4H-carborundum, Ge–Be complex (GeSi–BeSi), 4H polytype, charge -1, spin 1/2, on the hexagonal site of Si and the hexagonal site of Si, about C1 symmetry, nucleus: C with 4 Si at 1.89 to 1.90 Å, 2.96 Å from the atom with the most spin / DD-PBE0 on HSE06 geometries / carbon-13 contact hyperfine coupling 10.4 MHz / dipolar part of the ¹³C hyperfine interaction, (A∥ − A_iso)/2 7.84 MHz / N↑ − N↓ in the atom's Voronoi cell 0.068 electrons
diamond (carbon), C–Be complex (C_{i}–Be_{C}), charge -1, spin 1/2, about C1 symmetry, nucleus: C with 4 C at 1.45 to 1.58 Å, 2.15 Å from the atom with the most spin / PBEsol on HSE06 geometries (remark: this charge is never the stable one) / carbon-13 contact hyperfine coupling 74.6 MHz / dipolar part of the ¹³C hyperfine interaction, (A∥ − A_iso)/2 4.90 MHz / N↑ − N↓ in the atom's Voronoi cell 0.042 electrons